Simulation summary

Formula; Space group; Case; Theory; Remark; Result
monoclinic YNiF5 (yttrium nickel fluoride); C2/c, No. 15; -; r2SCAN+U; -; energy of formation -3.49 eV per atom
orthorhombic KAg2TaS4 (potassium silver tantalum sulfide); Ama2, No. 40; -; DFT-r2SCAN; -; volume 28.3 Å³ per atom
monoclinic PbBi2O4 (lead bismuth oxide); C2/m, No. 12; (110)-oriented surface; r2SCAN+rVV10; perhaps lowered by a distortion; surface energy 0.22 J/m²
orthorhombic SrZr3Sb4 (strontium zirconium antimonide); Fmmm, No. 69; -; DFT-r2SCAN; -; volume 27.0 Å³ per atom
tetragonal CaMg5Ni2O8 (calcium magnesium nickel oxide); I4/mmm, No. 139; -; r2SCAN+U+rVV10; -; calculated band gap 3.61 eV
orthorhombic intermetallic Rh5Zn2In5(121); Pmn21, No. 31; -; r2SCAN+rVV10; perhaps lowered by a distortion; surface energy 1.40 J/m²
monoclinic Pb31PdSe32 (lead palladium selenide); C2/m, No. 12; -; HSEsol; -; calculated band gap 0.48 eV
monoclinic YHfTaO6 (yttrium hafnium tantalum oxide); P21/c, No. 14; -; DFT-r2SCAN; -; static permittivity 19.6
Rb8WMo8Sb6TeO48; C2; -; HSEsol; -; volume 14.9 Å³ per atom
hexagonal TiV2ZnC2 (titanium vanadium zinc carbide); P-6m2, No. 187; -; DFT-r2SCAN; -; volume 11.4 Å³ per atom
monoclinic AgHf2Te4 (silver hafnium telluride); P2/m, No. 10; -; r2SCAN+rVV10; -; bulk modulus 50 GPa
tetragonal Na6TaSbS8; P-4, No. 81; -; r2SCAN+rVV10; -; energy of formation -1.14 eV per atom
LiTi4S8; F-43m; -; DFT-r2SCAN; -; energy of formation -1.54 eV per atom
trigonal Mn(TeO4)(TeO3); P-3, No. 147; -; r2SCAN+U+rVV10; -; bulk modulus 37 GPa
orthorhombic MgBeAl3BO8; Pmn21, No. 31; -; DFT-r2SCAN; -; volume 8.4 Å³ per atom
rhombohedral BaThAs2 (barium thorium arsenide); R-3m, No. 166; -; DFT-r2SCAN; -; "density 6.73 g/cm³; energy above competing phases -101 meV/atom; cohesive energy 5.02 eV/atom"
rhombohedral Li2Zr3Ta2C4N2; R-3m, No. 166; -; DFT-r2SCAN; -; energy of formation -1.05 eV per atom
tetragonal HeBa4Sc4O10; P4/mmm, No. 123; -; DFT-r2SCAN; -; volume 15.0 Å³ per atom
hexagonal Ba3CrN3 (barium chromium nitride); P63/m, No. 176; (0001)-oriented surface, non-spin-polarized; DFT-r2SCAN; -; surface energy 0.59 J/m²
NdRh6Sb4; P-6m2; -; DFT-r2SCAN; 4f levels left out; calculated band gap 0.00 eV
monoclinic LiZn5Ti12O30 (lithium zinc titanium oxide); Cm, No. 8; -; DFT-r2SCAN; -; "density 4.20 g/cm³; energy above competing phases 56 meV/atom; states at Fermi level 0.18 per eV per atom"
monoclinic ordered CsTe0.5Se1.5; P21/c, No. 14; -; r2SCAN+rVV10; -; volume 39.8 Å³ per atom
tetragonal Ba2SrIn2O6 (barium strontium indium oxide); I4/mmm, No. 139; (001)-oriented surface; DFT-r2SCAN; -; ionization potential 4.15 eV
trigonal BaSnTeO6; P312, No. 149; -; DFT-r2SCAN; -; bulk modulus 94 GPa
CaNbO3; P-1; -; DFT-r2SCAN; -; "shear modulus 61 GPa; Young's modulus 159 GPa"
monoclinic NiCrO2 (nickel chromium oxide); P21/m, No. 11; (11-1)-oriented surface; DFT-r2SCAN; -; surface energy 1.10 J/m²
Hg6SnAs2S2F6; P3m1; -; DFT-r2SCAN; -; energy of formation -1.26 eV per atom
VW4Ge3; I4/mcm; -; DFT-r2SCAN; -; net moment 0.00 μB per atom
orthorhombic GaSnTaO6 (gallium tin tantalum oxide); Pbcn, No. 60; -; DFT-HSE06; -; volume 11.0 Å³ per atom
hexagonal Y2Mo3N6 (yttrium molybdenum nitride); P63/mcm, No. 193; -; r2SCANh; -; energy of formation -1.15 eV per atom
trigonal intermetallic CoNi3Pt2; P-3m1, No. 164; -; DFT-r2SCAN; -; net moment 0.82 μB per atom
rhombohedral intermetallic Zr2Be15Al2; R-3m, No. 166; -; DFT-r2SCAN; -; volume 10.2 Å³ per atom